Calculated properties

Formula  Case  Method  Remark  Excess specific resistance relative to the clean boundary [fΩ m²]  Specific resistance [fΩ m²]  Average reflection probability R [%]  Specific Landauer conductance (per unit area) [×10¹⁵ S/m²]
Ta at the Σ11 (332)[1-10] STGB of Cu (fcc)  occupying Cu lattice sites, 0.83 solutes per nm²  PBEsol + Landauer transport  the same calculation in r2SCAN missed its lab check on pure metals' clean boundaries; may not be converged  0.151  0.333  27.2  0.8168
Ru solute at the Σ9 (114)[1-10] STGB in fcc Ir  occupying Ir lattice sites, 3.19 solutes per nm²  LAK + Landauer transport  the same calculation in r2SCAN missed its lab check on pure metals' clean boundaries; a lower structure may exist; the solute hardly binds there; the solute's site lies off the boundary plane; may not be converged  0.012  0.582  54.0  0.9289
C at the Σ3 (112)[1-10] coherent twin boundary in bcc W  at interstitial sites, 1.36 atoms nm⁻² of solute  r²SCAN + Landauer transport  this method missed its lab check on pure metals' clean boundaries; may not be converged  0.024  1.02  46.1  0.4520
substitutional Ti on the Ru site of the Σ9(221)[1-10] symmetric tilt grain boundary in CsCl-type RuAl  solute concentration per unit boundary area: 1.25 nm⁻²  PBEsol + Landauer transport  the same calculation in r2SCAN missed its lab check on pure metals' clean boundaries; may not be converged  0.24  1.06  59.3  0.5601
Mn substituted on the Al site at the Al₃Sc (L1₂) Σ3 (112)[1-10] symmetric tilt boundary  solute concentration per unit boundary area: 0.61 nm⁻²  LDA + Landauer transport  the same calculation in r2SCAN missed its lab check on pure metals' clean boundaries; what a magnetic solute adds depends strongly on the functional; may not be converged  0.080  1.82  50.5  0.2782
Ni-doped Σ13 (510)[001] symmetric tilt grain boundary of bcc Mo  at interstitial sites, 1.32 atoms nm⁻² of solute  LAK + Landauer transport  the same calculation in r2SCAN missed its lab check on pure metals' clean boundaries; may not be converged  0.014  0.639  43.2  0.6767
θ-CuAl₂ (112)[1-10] STGB containing Sn substituted for Cu  solute concentration per unit boundary area: 1.21 nm⁻²  PBEsol + Landauer transport  the same calculation in r2SCAN missed its lab check on pure metals' clean boundaries; may include another fault beside the boundary; a lower structure may exist; may not be converged  0.057  0.573  37.1  0.6467
interstitial B at the (111) twin boundary in MnP-type NiSi  2.63 solute atoms per nm²  PBEsol + Landauer transport  the same calculation in r2SCAN missed its lab check on pure metals' clean boundaries; may not be converged  0.12  1.59  49.6  0.3129
Mo at the Σ7(321)[-111] symmetric tilt GB in fcc Rh  occupying Rh lattice sites, 3.7 solutes per nm²  r²SCAN + Landauer transport  this method missed its lab check on pure metals' clean boundaries; the solute hardly binds there; the solute's site lies off the boundary plane; may not be converged  0.155  0.658  60.4  0.9168
Cl at the (11-23)[1-100] symmetric tilt grain boundary in hcp Ru  substituting for Ru, 3.63 solute atoms per nm²  r²SCAN + Landauer transport  this method missed its lab check on pure metals' clean boundaries; the solute changed the boundary's structure; may not be converged  0.151  0.800  58.2  0.7275
W substituted on the Co site at the CoSi₂ (fluorite) Σ3 (112)[1-10] symmetric tilt boundary  solute concentration per unit boundary area: 0.96 nm⁻²  LAK + Landauer transport  the same calculation in r2SCAN missed its lab check on pure metals' clean boundaries; may not be converged  0.41  2.21  64.1  0.2898
Mn substituting for Ni at the Σ7 (321)[-111] symmetric tilt grain boundary in CsCl-type NiAl  1.09 solute atoms per nm²  LDA + Landauer transport  the same calculation in r2SCAN missed its lab check on pure metals' clean boundaries; what a magnetic solute adds depends strongly on the functional; may not be converged  0.088  0.781  45.1  0.5769